Computed values

Formula; Symmetry; Method; r2SCAN high-frequency relative permittivity
orthorhombic AlSCl; Pca21, #29; r²SCAN; 3.46